{"formula": "bismuth oxide", "sg": "P-42_1c", "experiment": "band gap 2.58 eV (β, indirect)", "xc": "HSE06 hybrid DFT", "calculated band gap [eV]": 2.7}
{"formula": "EuMg2OsH8", "sg": "P-3m1", "xc": "HSE06 hybrid DFT", "calculated band gap [eV]": 2.1}
{"formula": "C14H21BrO3", "sg": "P2_1", "xc": "HSE06 hybrid DFT", "calculated band gap [eV]": 5.8}
{"formula": "Fe2RuSi (iron ruthenium silicide)", "sg": "P4mm", "xc": "HSE06 hybrid DFT", "calculated band gap [eV]": 0.0}
{"formula": "Cl12Mg7S", "sg": "R-3", "xc": "HSE06 hybrid DFT", "calculated band gap [eV]": 6.1}
{"formula": "As2STe2", "sg": "R-3m", "xc": "HSE06 hybrid DFT", "calculated band gap [eV]": 1.0}
{"formula": "AgAlO8S2", "sg": "C2/m", "xc": "HSE06 hybrid DFT", "calculated band gap [eV]": 5.6}
{"formula": "InNbO3", "sg": "R-3", "xc": "HSE06 hybrid DFT", "calculated band gap [eV]": 1.5}
{"formula": "C3H6Cl4CuN2O", "sg": "P21/c", "xc": "HSE06 hybrid DFT", "calculated band gap [eV]": 3.1}
{"formula": "YbBrCl2", "sg": "C2/m", "xc": "HSE06 hybrid DFT", "calculated band gap [eV]": 2.9}
{"formula": "SrAu4Al2", "sg": "I4/mmm", "xc": "r2SCAN meta-GGA", "calculated band gap [eV]": 0.0}
{"formula": "melilite-type O7Pb2Si2Zn", "xc": "HSE06 hybrid DFT", "calculated band gap [eV]": 4.2}